Simulation summary

formula & case & theory & remark & C_Q(⁷¹Ga) [MHz] \\
\hline
amorphous gallium-zinc oxide (1:1 Ga:Zn) & Ga atom (bonded to 5 O; to 4 O without the defect; 2.43 Å from the defect) at an O vacancy holding two H (charge +2; as one H on metal and a hydroxyl; the missing O was bonded to 2 Ga and 1 Zn; nearest metals Ga at 1.5 Å, Zn at 2.4 Å, Ga at 2.5 Å, Zn at 3.1 Å and Zn at 3.3 Å) & HSE06 on r²SCAN geometries & such values missed their lab check; a learned potential made the glass & -28.2 \\